Calculated properties

With r2SCAN+rVV10 on rescaled rev-vdW-DF2 geometries, we obtain for Ga in place of one Zr atom 1.1 Å below the Si-terminated ZrSi2(021) surface (axes c < a < b, Ga relaxes off the site) (remark: the same calculation in rev-vdW-DF2 missed its lab check on pure metals) a substitution energy of Ga for Zr (Ga referenced to gas-phase GaH3 minus 3/2 H2, Zr to solid Zr) of 1.56 eV.

Calculations on substitutional tungsten on an niobium site in a-NbN (site average) with PBEsol on r2SCAN geometries (remark: not checked against measurements; a learned potential made the glass) yield a substitution energy relative to bulk W and bulk Nb of 1.67 eV.